GGA-PBEsol gives intermetallic Sc2Pd2LiAu [Amm2, No. 38] a Debye temperature (elastic) of 260.5 K.
PET-OMat-S (machine-learned potential) predicts that In3GaN2As2 [Cmm2] has a Debye temperature (elastic) of 273.4 K.
GGA-PBEsol predicts that intermetallic Zr3MoIr2 [Cmmm, No. 65] has a Debye temperature (elastic) of 321.7 K.
GGA-PBEsol gives Zn2GeSiN4 [I-42m, No. 121] a Debye temperature (elastic) of 659.6 K.
MACE-MPA-0+D3(BJ) (machine-learned potential) predicts that BiAlScLiO6 [R3, No. 146] has a Debye temperature (elastic) of 502.8 K.
HSE predicts that LiLaAg2 [R-3m] has a Debye temperature (elastic) of 191.3 K.
GGA-PBEsol gives ordered Cd0.2Zn0.8Te [P3m1, No. 156] a Debye temperature (elastic) of 205.6 K.
GGA-PBEsol gives intermetallic PtAgCu2 [P4mm, No. 99] a Debye temperature (elastic) of 274.0 K.
DFT-LDA gives Sr2PBr [I41/amd, No. 141] a Debye temperature (elastic) of 264.7 K.
GGA-PBEsol predicts that ordered CdSe0.125Te0.875 [P-42m, No. 111] has a Debye temperature (elastic) of 162.7 K.
PET-OMat-S (machine-learned potential) gives Ga5NAs4 [Imm2, No. 44] a Debye temperature (elastic) of 338.7 K.
GGA-PBEsol predicts that intermetallic TiNbAl6 [Cmmm, No. 65] has a Debye temperature (elastic) of 662.1 K.